Cr(110) on La2SiO5(−101) (X1 oxyorthosilicate structure) by r2SCAN+rVV10 (remark: this method failed a lab check: a work of adhesion's change between two substrates) -> interface separation energy 1.50 J/m², work of adhesion (capped at twice the metal surface energy) 1.50 J/m², θ_c 121 deg
Sb2Te2Se(0001)/monoclinic HfZrO4(001) [ferroelectric hafnia (100)] interface by r2SCAN+rVV10 -> work of separation per unit area 0.338 J/m², closest atomic contact across the interface 3.22 Å, interface dipole -0.399 eV
Mo(111)/Sb2Te(0001) interface by r2SCAN+rVV10 -> work of separation per unit area 2.68 J/m², closest atomic contact across the interface 2.74 Å, CPD -0.339 eV
Pa(101)/Cu(100) interface by r2SCAN+rVV10 -> work of separation per unit area 3.28 J/m², closest atomic contact across the interface 2.78 Å, CPD -0.976 eV
Fm-3m NaF(100) on 4H SiC(10-10) by r2SCAN+rVV10 -> work of separation per unit area 0.945 J/m², closest atomic contact across the interface 1.74 Å, interface dipole -2.16 eV
Na(110)/TiB2(0001) interface, fit 4 by r2SCAN+rVV10 -> work of separation per unit area 2.33 J/m², closest atomic contact across the interface 2.55 Å, CPD -3.33 eV
tetragonal YSi2(001)/TiSi2(010) [Cmcm] interface by r2SCAN+rVV10 -> work of separation per unit area 2.52 J/m², closest atomic contact across the interface 2.43 Å, CPD 0.782 eV
Al(111)/TiIr3(111) interface by r2SCAN+rVV10 -> work of separation per unit area 5.06 J/m², closest atomic contact across the interface 2.53 Å, CPD -1.01 eV
Fm-3m Ag(110) on R-3m KDyS2(10-14) by r2SCAN+rVV10 (remark: this method failed a lab check: work of separation) -> work of separation per unit area 0.934 J/m²
P4/nmm BaHBr(001) on Ia-3 Lu2O3(100) by r2SCAN+rVV10 -> work of separation per unit area 0.797 J/m², closest atomic contact across the interface 2.45 Å, interface dipole -0.304 eV
Ta2C(01-11)/LaPt2(110) interface by r2SCAN+rVV10 -> work of separation per unit area 3.25 J/m², closest atomic contact across the interface 2.12 Å, CPD 1.23 eV
PdSe(001)/K2HgO2(001) interface by r2SCAN+rVV10 -> work of separation per unit area 0.704 J/m², closest atomic contact across the interface 2.04 Å, interface dipole 3.11 eV